Computed values

When ordered In0.5Ga1.5O3 in No. 8 (temperature: 300, carriers: electrons, doping: 19) is calculated with r2SCAN's bands with HSE06's correction to the gap (with spin-orbit coupling), the theoretical band gap including spin-orbit coupling is 3.72 eV. Experiment gives In0.5Ga1.5O3 (alloy) a band gap of 4.55 eV (film). When Ti5WO13 in P21/c is calculated with DFT-HSE06, the theoretical band gap including spin-orbit coupling is 3.65 eV, the mass density is 5.19 g/cm^3 and the E_hull (compound itself excluded from the hull) is 44 meV atom⁻¹. We ran DFT-HSE06 on GdFe3O6 in No. 62 and found that its theoretical band gap including spin-orbit coupling is 2.74 eV. We ran derived from HSE06 and from r2SCAN's bands fitted to HSE06's (with spin-orbit coupling) on GeSiBr in No. 194 (temperature: 300, bands: hse06, carriers: electrons, doping: 19) and found that its theoretical band gap including spin-orbit coupling is 1.31 eV. We ran DFT-HSE06 on AgMgBeAlTe4 in No. 82 and found that its theoretical band gap including spin-orbit coupling is 2.61 eV and its E_hull (compound itself excluded from the hull) is 20 meV atom⁻¹.